La2I3Cl3 in Cm by r2SCAN+rVV10 => compression modulus 26 GPa